Simulation summary

Ra21Hg14Sb4 (Fmmm)
functional: r2SCAN+rVV10
exfoliation energy: 44.3 meV/Å²
exfoliation energy without the dispersion term: 35.8 meV/Å²

TlGa₁₅As₁₆ (I4̄3m)
functional: evGW0
theoretical band gap: 1.19 eV

Cs₂Mg₂(NH₂)Cl₅ (Amm2)
functional: r2SCAN+rVV10
density: 3.14 g/cm³
cohesive energy: 3.61 eV/atom

LaPtN (P4₂/mmc)
functional: DFT-r2SCAN
shear modulus: 38 GPa
Young's modulus: 103 GPa